Calculations on the oxygen–silicon complex (O_i–Si_Ga) in monoclinic gallia (lowest formation energy configuration for each q) with HSE06 (remark: not checked against measurements) yield a minimum eigenvalue of the elastic dipole tensor P(q = +1), electron chemical potential at the VBM (positive for a defect that expands the host) of 1.4 eV, an elastic dipole tensor, middle principal component, q = +1, EF at VBM, positive if the defect expands the lattice of 5.9 eV and a largest principal value of the elastic dipole tensor in charge state +1 with the Fermi level at the VBM (positive for lattice expansion) of 17.2 eV.

With r²SCAN, we obtain for nitrogen at an interstitial site (N_i) in monoclinic zirconium oxide in P21/c (lowest formation energy configuration for each q) (remark: the supercell may bias an open shell's anisotropy; not checked against measurements) a minimum eigenvalue of the elastic dipole tensor P(q = +2), electron chemical potential at the VBM (positive for a defect that expands the host) of 2.7 eV, an elastic dipole tensor, middle principal component, q = +2, EF at VBM, positive if the defect expands the lattice of 6.4 eV and a largest principal value of the elastic dipole tensor in charge state +2 with the Fermi level at the VBM (positive for lattice expansion) of 11.0 eV.

Calculations on silver at an interstitial site (Ag_i) in monoclinic hafnium dioxide in P21/c (lowest formation energy configuration for each q) with r²SCAN (remark: not checked against measurements) yield a minimum eigenvalue of the elastic dipole tensor P(q = +1), electron chemical potential at the VBM (positive for a defect that expands the host) of 8.4 eV, an elastic dipole tensor, middle principal component, q = +1, EF at VBM, positive if the defect expands the lattice of 15.6 eV and a largest principal value of the elastic dipole tensor in charge state +1 with the Fermi level at the VBM (positive for lattice expansion) of 19.0 eV.

Calculations on B on Si's site next to C on N's site in β-Si3N4 in P63/m (in its lowest form at each charge) with DD-r²SCAN (remark: the supercell may bias an open shell's anisotropy; not checked against measurements) yield a minimum eigenvalue of the elastic dipole tensor P(q = +1), electron chemical potential at the VBM (positive for a defect that expands the host) of -25.8 eV, an elastic dipole tensor, middle principal component, q = +1, EF at VBM, positive if the defect expands the lattice of 2.9 eV and a largest principal value of the elastic dipole tensor in charge state +1 with the Fermi level at the VBM (positive for lattice expansion) of 9.0 eV.